Computed values

amorphous SiO2 with 4.1 OH per nm², band of the antisymmetric Si-O stretch of O bonded to two Si (one mode per cell) at the reacting site before the step O-H* + O-SiMe2(NMe2)* → (O)2SiMe2* + HNMe2 (earlier: SiMe2(NMe2)2 binds at O-H and loses NMe2 as HNMe2), 1.5 nm² cell by rev-vdW-DF2 (remark: one small patch, and a learned potential made the glass) -> bond length averaged over the stretching bonds 1.652 Å